Co2PtNi9 [P4/mmm], Cu substituting for Ni (site 1 of 4), 11.1% Cu / DFT (PBEsol) / density of states within about 0.4 eV of the Fermi level: 1.379 states/eV per atom / spin polarisation near the Fermi level: -61.83 % / net spin moment of the cell: 8.546 μB / largest spin moment on one atom: 1.738 μB
NbAlCo2 [I-4m2, No. 119] / SG4 / density of states within about 0.4 eV of the Fermi level: 0.772 states/eV per atom
Sr3TaTi2O9 [P-3m1] / hybrid DFT (HSE06) / density of states within about 0.4 eV of the Fermi level: 0.178 states/eV per atom
Hf3TiN4 [P4/mmm, No. 123] / vdW-DF2 / density of states within about 0.4 eV of the Fermi level: 0.409 states/eV per atom
Ag2In6Sn [Cm, No. 8] / DFT (LDA) / density of states within about 0.4 eV of the Fermi level: 0.410 states/eV per atom
MgTa3B8 [P6/mmm], neutral Ta vacancy (site 2 of 2), 48-atom cell / DFT (r2SCAN) / density of states within about 0.4 eV of the Fermi level: 0.230 states/eV per atom
ZrTiTa2N4 [Pmm2], Hf substituting for Ti, 1 in 4 / BEEF-vdW / density of states within about 0.4 eV of the Fermi level: 0.365 states/eV per atom
Heusler MnCo2Sn / hybrid DFT (HSE06) / density of states within about 0.4 eV of the Fermi level: 0.521 states/eV per atom / spin polarisation near the Fermi level: -57.77 % / largest spin moment on one atom: 4.116 μB; vs observed: ordered moment = 3.6 μB (L2_1, for Mn)
Mo12IrNiAl2 [Pmm2, No. 25], neutral N interstitial, 32 atoms/cell / DFT (PBEsol) / density of states within about 0.4 eV of the Fermi level: 0.730 states/eV per atom
TiPt7 [C2/m, No. 12], Nb dopant on a Ti site, 1-in-4 replacement / SOGGA11 / density of states within about 0.4 eV of the Fermi level: 0.830 states/eV per atom
Ti2TaSb [P42/mmc, No. 131], neutral antisite Sb on the Ta sublattice, 32 atoms/cell / r2SCAN+SOC / density of states within about 0.4 eV of the Fermi level: 1.004 states/eV per atom
Sr2CuO3 [Immm, No. 71], Ga dopant on a Cu site, 1-in-5 replacement / DFT (r2SCAN) (remark: doubtful: the average over energy may be far from the value at the Fermi level itself, and can even change the other way) / density of states within about 0.4 eV of the Fermi level: 0.138 states/eV per atom
Mg2RuCoSb2 [C2/c, No. 15], Fe dopant on a Co site, 1-in-4 replacement / DFT (PBEsol) / density of states within about 0.4 eV of the Fermi level: 0.613 states/eV per atom / spin polarisation near the Fermi level: -2.41 % / net spin moment of the cell: 2.227 μB / largest spin moment on one atom: 1.327 μB
Y2Ir3Rh [R-3m, No. 166], neutral Ir vacancy defect, 24 atoms/cell / DFT (LDA) / density of states within about 0.4 eV of the Fermi level: 0.720 states/eV per atom
V2Ru3Zn [P4/mmm, No. 123], Cu dopant on a Ru site (next to 6 Ru and 8 V), 1-in-12 replacement / hybrid DFT (HSE06) / density of states within about 0.4 eV of the Fermi level: 0.223 states/eV per atom
Ta4AuC3 [P63/mmc, No. 194] / DFT (PBEsol) / density of states within about 0.4 eV of the Fermi level: 0.383 states/eV per atom / shear modulus (Hill average): 126.2 GPa / Young's modulus (Hill average): 328.7 GPa / elastic constant C11: 473.7 GPa / elastic constant C12: 177.6 GPa / elastic constant C13: 189.9 GPa